Calculated properties

Cs5HBr3F in Cm, monoclinic; r2SCAN; average distance between F and its 6 nearest neighbours 3.156 angstrom; average distance between Br and its 6 nearest neighbours 3.596 angstrom